Calculated properties

## Mg$_{32}$PbRh$_{31}$Si$_{32}$ (space group #8)
DFT-PBEsol results
magnetic moment per atom: 0.00 μB per atom